Computed values

[r2SCAN] As_2O≡Ga• centre near the interface of Al₂O₃ on cation-terminated In₀.₅Ga₀.₅As(001), 0.5 Å into the In0.5Ga0.5As from interface 1, the upper cation-terminated (001) face of In0.5Ga0.5As against Al2O3, total charge 0, reaction: Ga-H + H2O → Ga-OH + H2 (remark: one path at one site in one model; the products have a lower arrangement; not checked against measurements): back-reaction barrier, Eb,rev = 1.17 eV, reaction energy, ΔE = 0.00 eV
[HSE06] theta-Al2O3 [C2/m], Hf on Al's site next to Si on Al's site, in its lowest form at each charge (remark: not checked against measurements): relaxation volume of the defect with charge -1, electron chemical potential at the VBM = 13.9 Å³, Ω_rel for q = -1 with EF at the conduction-band minimum = 6.6 Å³
[RPBE + Boltzmann transport] Sn₄AuNi₂ [R3̄m, rhombohedral] (remark: the same calculation in r2SCAN missed its lab check): electron mean free path λ along a at 295 K, from the ρλ product and the phonon-limited resistivity = 10.1 nm, electron mean free path λ along c at 295 K, from the ρλ product and the phonon-limited resistivity = 9.32 nm, a-axis electron mean free path at 295 K (current-weighted average) = 10.9 nm, current-weighted electron mean free path along the c axis at 295 K = 10.7 nm
[r2SCAN+rVV10] otherwise clean InAs(110) surface, reaction Cl* + H* → HCl(g) (recombinative desorption) at two bonded surface atoms (In-Cl and As-H), 1.57 nm² cell (remark: this method missed its lab check on barriers): activation barrier = 1.21 eV, reverse barrier from the adsorbed products = 0.33 eV
[TASK on r2SCAN geometries] F-43m phase of BAs with Ge-for-B substitution at 3.12% of the B positions (doping level 1.1×10²¹ cm⁻³), periodic array of neutral dopants, at the undoped r2SCAN lattice, no spin-orbit coupling (remark: not checked against measurements): Fermi energy measured from the bottom of the conduction band for rigid filling of the undoped host bands with as many electrons = 0.313 eV, DOS(EF) of the pristine host under equivalent rigid-band electron doping = 6.2e+21 per eV per cm³
[RPBE ΔSCF on r2SCAN+rVV10 geometries] bare, unpassivated NiSi(010) (space group No. 62, Pnma setting, b shortest), C atom (bonded to 3 H and C; one of 2 alike) of intact adsorbed SiH3(NEt2), coverage 0.89 per nm² (remark: its lab check passed, but had no case like this; the thin slab distorts; the surface is metastable, as it has a lower form): binding energy of the C 1s photoemission line (zero at the Fermi level, calibrated using one measured line) = 285.13 eV
[rev-vdW-DF2] Th diffusion in bulk Ir (remark: the same calculation in r2SCAN missed its lab check): activation enthalpy of diffusion, including any defect formation enthalpy = 3.13 eV
[HSE06 on r2SCAN geometries] In-Zn-O in the amorphous phase (In:Zn at. ratio 2:1), Zn atom (bonded to 4 O; 3.52 Å from the defect) at an O vacancy holding two H (charge +2; as one H on metal and a hydroxyl; the missing O was bonded to 4 In; nearest metals In at 1.9 Å, In at 2.4 Å, In at 2.5 Å, In at 2.9 Å and Zn at 3.5 Å) (remark: such values missed their lab check; a learned potential made the glass): ⁶⁷Zn NMR quadrupolar coupling parameter C_Q = 10.5 MHz
[HSE06] tetragonal (P42/nmc) phase of ZrO₂ doped with Eu on 6.25% of cation sites, with 1.56% of the O sites vacant for charge compensation, stress-free, one quasi-random Zr30Eu2O63 cell (remark: the same calculation in r2SCAN+rVV10 missed its lab check): mean static k value at fixed strain = 45.0, lowest principal clamped static permittivity ε^S = 21.4, intermediate principal value of the clamped static dielectric tensor = 56.0, largest eigenvalue of the static dielectric tensor at fixed strain = 57.6
[LAK ΔSCF on r2SCAN geometries] In-Ga-Zn oxide (amorphous, 3:1:2 metal atomic ratio), metal with a share of the trapped electrons at an O vacancy holding one H (charge -1; with two electrons trapped on metals) (remark: not checked against measurements; a learned potential made the glass; most sites may ionize in a larger cell; some sites aren't minima in HSE06; most sites are probably less stable than at charge +1): 1σ width of the Ga 2p core-level shift (CLS) distribution for the 6 sites where that species is Ga = 0.18 eV
[HSE06 on r2SCAN geometries] Ga-Zn-O in the amorphous phase (Ga:Zn at. ratio 1:2), Zn atom (with a share of the trapped electrons; neighbours O at 1.96, 2.04 and 2.10 Å; nearest metal Ga at 2.44 Å; 3.69 Å from the defect) at interstitial H (charge -1; as a hydroxyl; nearest metals Ga at 2.4 Å, Zn at 2.5 Å, Zn at 2.5 Å, Zn at 2.7 Å and Zn at 2.7 Å) (remark: such values missed their lab check; a learned potential made the glass; metals trap two of the electrons, and in HSE06 such forms are almost never as stable as charge +1; includes a lasting rearrangement of the glass): ⁶⁷Zn NMR quadrupolar coupling parameter C_Q = -19.5 MHz, EFG tensor asymmetry = 0.20
[r2SCAN] a-InGaZnO₄ model prepared by cooling at 3 K/ps, O atom (bonded to 2 Ga and 2 Zn; 3.27 Å from the defect) at an O vacancy with one H 2.1 Å away (charge -1; as H on metal; the missing O was bonded to 2 In, 1 Ga and 1 Zn; the metals nearest to the vacant site are In at 1.3 Å, In at 2.1 Å, Ga at 2.3 Å, Zn at 2.7 Å and Ga at 3.4 Å) (remark: not checked against measurements; a learned potential made the glass; metals trap two of the electrons, and in HSE06 such forms are almost never as stable as charge +1; without the cell's charged background, about 0.2 eV higher per unit of positive charge; with the core hole its sign may differ): ΔEB(O 1s, initial state) with respect to the pristine-film O average = 1.10 eV, initial-state O 1s core-level shift (CLS) from the same atom's binding energy in the pristine structure = 0.49 eV
[RPBE on r2SCAN geometries] Ti2AlN [P63/mmc], Cr migration by the vacancy mechanism, on Al's site, paired with a vacancy of Al (remark: the same calculation in r2SCAN missed its lab check; diffusion in real samples may be far faster): Q with thermal equilibrium vacancies (relative to bulk Al) = 3.76 eV
[LAK with a full core hole on r2SCAN geometries] In-Zn-O in the amorphous phase (In:Zn at. ratio 1:5), O atom (neighbours Zn at 2.01 Å (which has 4 O), Zn at 2.02 Å (4 O), In at 2.07 Å (4 O), Zn at 2.13 Å (5 O); 2.55 Å from the defect) at an O vacancy (charge 0; the missing O was bonded to 3 In and 2 Zn; nearest metals In at 1.5 Å, Zn at 2.2 Å, Zn at 2.3 Å, In at 2.6 Å and In at 2.6 Å), 1 eV broadening, energy scale calibrated to ZnO's measured peak (remark: not checked against measurements; a learned potential made the glass): O K-edge σ_abs at peak 1 of 3 = 1.04 Mb, O K-edge XANES peak height (absolute cross section, 2nd of 3 peaks) = 0.93 Mb, peak absorption cross section σ_peak at the oxygen K edge (3rd peak out of 3) = 0.52 Mb
[HSE06//r2SCAN+rVV10] bare GaAs(110) following chlorine adsorption, 11.8 × 10¹⁴ cm⁻² Cl added, removal of one surface atom as GaCl3(g), 1.35 nm² cell (remark: not checked against measurements; a rebuilt layer, which a real surface needn't reach; an upper bound): lowest removal energy found among the sites, with any ligands supplied by the surface = 0.42 eV
[r2SCAN + harmonic transition-state theory] AlTa₂C [P6₃/mmc, hexagonal], F diffusing interstitially, in the fastest direction, within the (001) plane, under 1 bar of F2, as if the solution stayed dilute and no compound formed (remark: not checked against measurements; one saddle of the network is mostly a move of host atoms, with an assumed prefactor; beyond the dilute limit, so only a formal value): log₁₀[Φ/(atoms m⁻¹ s⁻¹)] at 100 °C = 28.8, log₁₀[Φ/(atoms m⁻¹ s⁻¹)] at 400 °C = 24.0, log₁₀[Φ/(atoms m⁻¹ s⁻¹)] at 800 °C = 21.9